Simulation summary

When lanthanum cobalt silicide (La2CoSi) (R3m, #160) is calculated with PBEsol+DMFT, the highest long-lived on-site d-electron moment in the paramagnetic (PM) phase is 0.137 Bohr magnetons, the largest instantaneous d-shell magnetic moment is 1.437 Bohr magnetons and the quasiparticle mass enhancement factor m*/m_b is 1.097. We ran DFT (r2SCAN) on CsRbHfBr6 (I-4) (remark: doubtful) and found that its calculated band-gap energy is 3.6 eV. When ordered SrZn0.5Cd1.5PbSi (C2, #5) is calculated with HISS, the DOS within ~0.2 eV of E_F is 0.323 states/eV per atom. When niobium silicide (NbSi) (Cmcm, #63) (keeping the ZrSi lattice) is calculated with SOGGA, the DOS within ~0.2 eV of E_F is 0.628 states/eV per atom and the Fermi-surface average of v_F is 4.643 10⁵ m/s. When the Y-Pd compound YPd (Cmcm, #63) is calculated with DFT (PBEsol) (remark: without LO-TO splitting), the highest phonon wavenumber at q = 0 (without LO–TO splitting) is 172 cm-1. We ran WC on Cs4TlF5 (I4) and found that its heat of formation is -2.4 eV per atom. When Cd6S5Te (Cm, #8) is calculated with DFT (PBEsol), the volume per atom is 26 Å³ per atom. When Li4NI (R-3m, #166) is calculated with DFT (LDA), the heat of formation is -0.8 eV per atom. We ran DFT (PBEsol) on zirconium indium antimonide (ZrInSb2) (Amm2, #38) and found that its DOS within ~0.2 eV of E_F is 0.329 states/eV per atom, its Fermi-surface average of v_F is 6.838 10⁵ m/s, its VRH shear modulus G is 40.97 GPa, its isotropic Young's modulus in the Voigt–Reuss–Hill (VRH) scheme is 105.0 GPa, its Drude plasma energy ħω_p averaged over directions is 4.508 eV and its ρ × λ (directional average) is 19.88 10⁻¹⁶ Ω m². When the Pt-Au compound PtAu5 (Cmmm, #65) is calculated with EAM (force field), the volume per atom is 18 Å³ per atom. When Ba2Zn2BiSbF2 (P4mm, #99) is calculated with DFT (r2SCAN) (remark: without LO-TO splitting), the highest phonon wavenumber at q = 0 (without LO–TO splitting) is 235 cm-1. We ran r2SCAN+SOC on CdHfN2 (R-3m) (+1.6% biaxial strain in the (0001) plane) and found that its E_strain is 8.908 meV/atom and its mean in-plane stress σ_∥ (positive = tensile) is 6.894 GPa. We ran HSE06+D3(BJ) on ordered In0.25Al0.75Se (P63mc, #186) and found that its calculated band-gap energy is 1.6 eV. We ran MACE-MPA-0 (machine-learned potential) on HfZrSnC (P63mc) and found that its elastic constant C44 is 103.8 GPa, its ν (Hill average) is 0.254, its longitudinal wave velocity of the polycrystalline aggregate is 5.582 km/s, its v_t (polycrystal) is 3.207 km/s and its θ_D^el is 407.0 K. When Zr4InC2S (P-6m2) is calculated with mBEEF (remark: doubtful: it includes the strain energy of another functional's geometry), the heat of formation is -1.2 eV per atom. When Mg2Ge (magnesium germanide) (P-62m, #189) is calculated with DFT (r2SCAN), the phonon-limited in-plane resistivity ρ_ab at 300 K is 78.28 μΩ cm, the phonon contribution to the c-axis resistivity at 300 K is 26.26 μΩ cm, the electron-phonon interaction constant lambda is 0.418 and the mean free path of electrons at 300 K is 7.940 nm. When Be3Zn2SeTe4 (R3m, #160) (-2.25% [11-20] uniaxial strain, lateral dimensions fixed) is calculated with DFT (PBEsol), the calculated direct band gap is 1.107 eV. We ran DFT (LDA) on calcium scandium carbide (Ca2ScC3) (Immm, #71) and found that its DOS within ~0.2 eV of E_F is 0.334 states/eV per atom. When ScSbO4 (Cmmm, #65) (under biaxial strain of -3% in the (010) plane) is calculated with WC, the calculated direct band gap is 2.261 eV. When ordered Sn0.25Ge0.5Si0.25Se2 (P-4, #81) is calculated with PET-OMat-S (machine-learned potential), the volume per atom is 31 Å³ per atom. We ran r2SCAN+SOC on the Ba-Sr-Pd compound Ba2Sr3Pd (C2/m, #12) and found that its DOS within ~0.4 eV of E_F is 0.974 states/eV per atom. We ran hybrid DFT (HSE06) on gold boride (Au3B2) (R-3c, #167) (keeping the Pt3B2 lattice) and found that its DOS within ~0.2 eV of E_F is 0.268 states/eV per atom. We ran WC on the Pt-Pd-Ni compound PtPdNi4 (F-43m, #216) (keeping the MnPdNi4 lattice) and found that its calculated band-gap energy is 0.0 eV. When In3NPSb (P3m1, #156) is calculated with DFT (PBEsol), the volume per atom is 24 Å³ per atom. When K4HClBr2 (P2/m, #10) (under biaxial strain of +1.5% in the (001) plane) is calculated with PBEsol+D3, the volume per atom is 31 Å³ per atom. When ordered BaPdSi0.5Ge2.5 (Amm2, #38) (strained +3.6% in shear between [010] and [100]) is calculated with HISS, the calculated band-gap energy is 0.0 eV. When MgCN2 (magnesium cyanamide) (R-3m, #166) (+1% axial strain in the [0001] direction) is calculated with hybrid DFT (HSE06), the volume per atom is 11 Å³ per atom. We ran DFT (r2SCAN) on the Sc-Ni-Cu compound ScNi4Cu (F-43m, #216) (at a pressure of 6 GPa) and found that its unit cell dimension a is 6.574 Å, its mass per unit volume is 8.024 g/cc, its avg. NN distance r_NN is 2.449 Å, its shortest center-to-vertex distance in the Ni coordination polyhedron is 2.311 Å, its longest Ni bond length in the first coordination shell is 2.338 Å and its volume strain ε_V is -3.149 %. We ran SCAN on CaCdC4N4S4 (C2, #5) (remark: doubtful: it includes the strain energy of another functional's geometry) and found that its heat of formation is -0.3 eV per atom. We ran HSEsol on L12 AgCu3 (Pm-3m) and found that its VRH shear modulus G is 46.88 GPa, its isotropic Young's modulus in the Voigt–Reuss–Hill (VRH) scheme is 125.9 GPa, its elastic constant C11 is 164.7 GPa, its elastic constant C12 is 117.4 GPa, its elastic constant C44 is 73.98 GPa and its ν (Hill average) is 0.343. When ordered Mg0.25Hg0.125Zn0.625Se (P3m1, #156) (keeping the Mg2HgZn5S8 lattice) is calculated with DFT (PBEsol), the calculated direct band gap is 0.891 eV. When LiZrAsO5 (C2/c, #15) is calculated with DFT (PBEsol), the heat of formation is -2.3 eV per atom.